interstitial hydrogen near the interface between amorphous HfO2 and the underlying amorphous In2O3, 2.3 Å into the amorphous In2O3 from interface 1, bonded to 1 O at charge +1, bonded to 2 In at charge -1 by HSE06 (remark: one site in one model; one charge is only metastable; includes a wider rearrangement of the stack; its depth differs with its charge; this method missed its lab check) => thermodynamic transition level ε(+1/-1) relative to the valence band maximum of amorphous In2O3 3.50 eV, conduction band minimum of amorphous In2O3 minus the (+1/-1) charge transition level -1.46 eV, thermodynamic transition level ε(+1/-1) relative to the valence band maximum of amorphous HfO2 3.76 eV, conduction band minimum of amorphous HfO2 minus the (+1/-1) charge transition level 1.79 eV